{"formula": "C₄H₁₄B₅NO₁₁", "sg": "P1̄", "xc": "r2SCAN+rVV10", "electric field gradient V_zz at N [×10²¹ V/m²]": -2.07, "η_Q(N)": 0.82, "abs(C_Q) for N [MHz]": 1.03, "position of the highest-frequency peak in the nitrogen NQR spectrum [MHz]": 0.979}
{"formula": "La₂YInO₆", "sg": "P2₁/c", "xc": "r²SCAN", "first-neighbor distance r(In–O) [Å]": 2.16, "first-neighbor distance r(Y–O) [Å]": 2.23, "first-neighbor distance r(La–O) [Å]": 2.37}
{"formula": "Y2CuAuAl6", "sg": "P4mm", "xc": "r²SCAN", "small-sphere absorption in water over the 400–700 nm range [μm²/μm³]": 12, "small-sphere absorption in water over the 700–1350 nm range [μm²/μm³]": 4.4}
{"formula": "Sc₂GeO₅", "sg": "C2/c", "xc": "HSE", "theoretical energy gap [eV]": 6.11}
{"formula": "Y₃MgAg₄", "sg": "P4/mmm", "xc": "r²SCAN", "mean Y Bader volume [Å3]": 16.8, "mean Mg Bader volume [Å3]": 7.8, "mean Ag Bader volume [Å3]": 30.6}
{"formula": "Y₃RuSn₃", "sg": "C2/m", "xc": "r²SCAN", "number of electrons in occupied 4d states per Y atom": 2.0, "normalized first moment of the occupied Y 4d projected density of states about E_F [eV]": -1.96, "number of electrons in occupied 4d states per Ru atom": 7.6, "normalized first moment of the occupied Ru 4d projected density of states about E_F [eV]": -1.77, "number of electrons in occupied 5s states per Sn atom": 1.3, "normalized first moment of the occupied Sn 5s projected density of states about E_F [eV]": -7.76}
{"formula": "TlSO3F", "sg": "Pnma", "xc": "r²SCAN", "mean Tl Bader volume [Å3]": 29.0, "mean S Bader volume [Å3]": 3.8, "mean O Bader volume [Å3]": 16.6, "mean F Bader volume [Å3]": 14.7}
{"formula": "LaBeH5", "sg": "Imm2", "xc": "r²SCAN", "ΔE_f [eV/atom]": -0.43}
{"formula": "MgTi3Pt4", "sg": "Pmma", "xc": "r²SCAN", "total magnetic moment per atom [μB per atom]": 0.00}
{"formula": "CeIrGe₃", "sg": "I4mm", "xc": "r²SCAN", "number of electrons in occupied 4s states per Ge atom": 1.4, "normalized first moment of the occupied Ge 4s projected density of states about E_F [eV]": -8.90, "number of electrons in occupied 4p states per Ge atom": 2.6, "normalized first moment of the occupied Ge 4p projected density of states about E_F [eV]": -3.80}
{"formula": "Cs₃NdSm₂Te₆", "sg": "C2/m", "xc": "r2SCAN+rVV10", "effective mass of electrons [m_e]": 0.47}
{"formula": "YNi₃AuB", "sg": "P6/mmm", "xc": "r²SCAN", "unscreened Drude ħω_p [eV]": 4.11, "minimum principal-axis bare plasma energy ħω_p,min [eV]": 3.67, "plasmonic figure of merit −ε′/ε″ at 633 nm": 0.31, "fraction of incident sunlight absorbed by an opaque specimen [%]": 39, "visible light transmission (VLT) through a 10 nm film [%]": 28, "width of the photon-energy range with hyperbolic dispersion [eV]": 0.00}
{"formula": "Sc₁₂Co₆Al", "sg": "Im3̄", "xc": "r²SCAN", "number of electrons in occupied 3d states per Sc atom": 1.9, "normalized first moment of the occupied Sc 3d projected density of states about E_F [eV]": -1.42, "number of electrons in occupied 3d states per Co atom": 8.0, "normalized first moment of the occupied Co 3d projected density of states about E_F [eV]": -1.90, "number of electrons in occupied 3p states per Al atom": 3.0, "normalized first moment of the occupied Al 3p projected density of states about E_F [eV]": -1.57}
{"formula": "C14 YRu₂", "xc": "r²SCAN", "ρλ figure of merit along the worst transport axis [×10⁻¹⁶ Ω m²]": 14.0, "degree of transport spin polarisation [%]": 1}
{"formula": "GdRh₅", "sg": "P6/mmm", "xc": "r²SCAN", "mean Gd Bader volume [Å3]": 16.6, "mean Rh Bader volume [Å3]": 16.8}
{"formula": "BaSnTe₂F", "sg": "P4/nmm", "xc": "r2SCAN+rVV10", "reflectivity (450 nm) [%]": 50, "reflectivity (550 nm) [%]": 43, "reflectivity (633 nm) [%]": 39, "reflectivity (650 nm) [%]": 40}